Computed values

[DFT-r2SCAN] beta-Ga2O3 [C2/m], N on O's site next to Zn on Ga's site, in its lowest form at each charge (remark: the pair may not be bound; its two charges lie on unlike sites or axes; not checked against measurements): (-1/-2) thermodynamic transition level above the valence band edge = 2.37 eV, dε(-1/-2)/dP, referenced to the VBM = 20 meV/GPa, pressure coefficient of the energy separation from the (-1/-2) level up to the CBM = 25 meV/GPa
[ωB97M-V//ωB97X-D3(BJ)] the gas-phase dissociative electron attachment e⁻ + Nb(O)Et3 → Nb(O)Et2⁻ (rearranged) + C2H5 (remark: not checked against measurements; a ground state's spin is unsure): thermochemical threshold Eth(0 K) = 1.94 eV
[DFT-r2SCAN] O interstitial in an amorphous Ga-Zn mixed oxide (Ga:Zn = 1:1 by moles of metal), mean over sites (remark: a learned potential made the glass; not checked against measurements, and a related check on crystals missed; the RPA puts such levels lower in energy): (0/-2) thermodynamic transition level below the conduction band edge = 1.22 eV
[optB86b-vdW on r²SCAN geometries] Ni3Si [Pm-3m], Ca diffusion via vacancies, on Ni's site, paired with a vacancy of Ni (remark: not checked against measurements; activation energies built on it missed their lab check): migration energy for three-dimensional diffusion = 1.83 eV, highest saddle-point energy for solute jumps, relative to the most stable solute–vacancy pair = 1.83 eV
[r²SCAN-D4/SMD//B3LYP-D4] aqueous F⁻ attack on cluster-modeled low-k organosilicate (SiF3-CH3) with Si-C bond rupture, 6 further explicit waters, etchant at 1 mol/L, associative path (remark: this method missed its lab check): G_rel of the reactant complex (RC) at 25 °C, with the infinitely separated reactants set to zero = 16.9 kJ mol⁻¹, G(first intermediate, adduct) − G(separated reactants) at 25 °C = -6.3 kJ mol⁻¹, Gibbs free energy of the second intermediate (adduct) relative to the separated reactants at 25 °C = 8.8 kJ mol⁻¹, ΔG of TS3 relative to separated reactants (Si–C bond breaking, H transfer, 25 °C) = 101.7 kJ mol⁻¹, Gibbs energy ΔG of the post-reactive complex relative to the reactants at infinite separation (25 °C) = -107.4 kJ mol⁻¹
[r²SCAN+rVV10] H-saturated diamond(100)-(2×1) (one H per dimer atom) bearing 3.0 adsorbed HF per nm², 1.01 nm² cell (remark: a rebuilt layer, which a real surface needn't reach): mean net atomic charge (Bader) of added H with 1 F neighbors = 0.75 e, d_H-F (avg.), added H bound to 1 F = 0.946 Å
[DFT-r2SCAN] amorphous multicomponent oxide with In, Ga and Zn cations in a mole ratio of 2:1:3, In atom (neighbours O at 2.10, 2.13, 2.15, 2.17 and 2.21 Å; nearest metal In at 3.20 Å; 4.49 Å from the defect) at an O vacancy with one H 2.9 Å away (charge 0; as H on metal; the missing O was bonded to 3 In; the metals nearest to the vacant site are In at 2.1 Å, In at 2.5 Å, In at 2.6 Å, Ga at 2.7 Å and Ga at 3.1 Å) (remark: not checked against measurements; a learned potential made the glass; the structure isn't a minimum in HSE06; it may ionize in a larger cell; this method's Ga and In couplings were 30 to 70% too small in two measured radicals; the isotropic part lacks core polarization; this form is never the stable one in HSE06): A_iso(¹¹⁵In) = 146 MHz, weakest principal hyperfine coupling to the indium-115 nucleus = 145 MHz, intermediate-magnitude principal value of the ¹¹⁵In hyperfine tensor = 146 MHz, principal value of A(¹¹⁵In) with the largest magnitude = 147 MHz
[optB86b-vdW on r²SCAN geometries] Hf [P63/mmc], Be migration by the interstitial mechanism (remark: not checked against measurements; activation energies built on it missed their lab check): migration barrier Em (∥ [001]) = 0.87 eV, migration energy for three-dimensional diffusion = 0.96 eV